Computed values

In3CrNi2O6 (C2/m) by r2SCAN -> mean interatomic distance between chromium and its 6 nearest neighbouring atoms 1.963 angstrom, mean interatomic distance between nickel and its 6 nearest neighbouring atoms 1.996 angstrom